At the PBE level, Hf substituting for Ta in NaAgTa2S6 in C2/m (1 in 6) shows a unit cell dimension a of 14.44 Å, a lattice constant b of 3.442 Å, a length of lattice vector c of 7.885 Å, an average distance from the impurity site to the 8 nearest atoms of 2.632 Å and a change in cell volume per atom of 0.512 %.
At the r²SCAN level, tetragonal Co$_9$S$_8$ in I4/mmm, #139 shows a unit cell dimension a of 6.872 Å and a length of lattice vector c of 9.717 Å.